{"formula": "Ti2Si", "sg": "I4/mcm", "case": "(211) surface", "xc": "r2SCAN meta-GGA", "work function [eV]": 4.21}
{"formula": "Ir1 Mn3 Zr2", "sg": "R-3m", "case": "(02-21) surface", "xc": "r2SCAN meta-GGA", "work function [eV]": 4.07}
{"formula": "B2 FeRh", "sg": "Pm-3m", "case": "(210) surface", "xc": "r2SCAN meta-GGA", "work function [eV]": 4.27}
{"formula": "Ni5B2", "sg": "C2/c", "case": "(20-1) surface, no spin", "xc": "DFT (PBEsol)", "work function [eV]": 5.30}
{"formula": "C49 hafnium disilicide", "case": "(131) surface", "xc": "r2SCAN meta-GGA", "work function [eV]": 4.40, "lab value": "HfSi2 (Cmcm): work function 4.51 eV (298 K)"}
{"formula": "Ir3 Sc4 Zn1", "sg": "I4/mmm", "case": "(101) surface", "xc": "r2SCAN meta-GGA", "work function [eV]": 3.66}
{"formula": "Ta3Sb", "sg": "Pm-3n", "case": "(111) surface", "xc": "r2SCAN meta-GGA", "work function [eV]": 3.91}
{"formula": "Ni4Al", "sg": "I4/m", "case": "(121) surface", "xc": "r2SCAN meta-GGA", "work function [eV]": 4.93}
{"formula": "Ni3RhSi4", "sg": "P21/m", "case": "(011) surface, no spin", "xc": "RPBE", "work function [eV]": 4.49}
{"formula": "N3 Nd1 Th2", "sg": "Fddd", "case": "(103) surface", "xc": "r2SCAN meta-GGA", "work function [eV]": 2.05}
{"formula": "GdMg2Au", "sg": "Cmcm", "case": "(041) surface", "xc": "r2SCAN meta-GGA", "work function [eV]": 3.22}
{"formula": "Ba1 O3 W1", "sg": "Pm-3m", "case": "(210) surface", "xc": "r2SCAN+rVV10", "work function [eV]": 2.30}
{"formula": "NbRhSi", "sg": "Pnma", "case": "(001) surface", "xc": "r2SCAN meta-GGA", "work function [eV]": 4.03}
{"formula": "Mg2IrGe2", "sg": "C2/m", "case": "(11-2) surface", "xc": "r2SCAN meta-GGA", "work function [eV]": 4.19}
{"formula": "Fe3 Ge1 Zr2", "sg": "P63/mmc", "case": "(10-12) surface", "xc": "r2SCAN meta-GGA", "work function [eV]": 3.42}
{"formula": "Ge3 Ti3 V2", "sg": "P63/mcm", "case": "(0001) surface", "xc": "r2SCAN meta-GGA", "work function [eV]": 3.74}
{"formula": "Ag4 Se5 Sn1", "sg": "I4/m", "case": "(001) surface", "xc": "r2SCAN+rVV10", "work function [eV]": 4.99}
{"formula": "Ni3Sn-type Sc3In", "case": "(20-21) surface", "xc": "r2SCAN meta-GGA", "work function [eV]": 3.60}
{"formula": "Sc3MgAg4", "sg": "R-3m", "case": "(01-18) surface", "xc": "r2SCAN meta-GGA", "work function [eV]": 3.70}
{"formula": "In1 Mg1 Ni1", "sg": "Fddd", "case": "(011) surface, NSP calculation", "xc": "DFT (PBEsol)", "work function [eV]": 3.87}
{"formula": "B3 C1 Nb3", "sg": "Cmcm", "case": "(101) surface", "xc": "r2SCAN meta-GGA", "work function [eV]": 4.06}
{"formula": "Fe8 Ni1", "sg": "C2/m", "case": "(311) surface", "xc": "r2SCAN meta-GGA", "work function [eV]": 4.88}
{"formula": "Al2 Cu1 Ti1", "sg": "P4/mmm", "case": "(111) surface", "xc": "r2SCAN meta-GGA", "work function [eV]": 4.29}
{"formula": "CrCoGa2", "sg": "Fm-3m", "case": "(111) surface", "xc": "r2SCAN meta-GGA", "work function [eV]": 4.14}